PBEsol on r²SCAN geometries predicts that Pt_Ni substitutional defect in amorphous Ni50Ta50 (mean across local environments, one per site) (remark: not checked against measurements; a learned potential made the glass; only 2 sites gave a value; sites were chosen for an easy hop of the host's atom) has an E_bind to an adjacent Ni vacancy (> 0 for attraction) of 0.26 eV and an Em (hop into adjacent Ni vacancy) of 1.74 eV.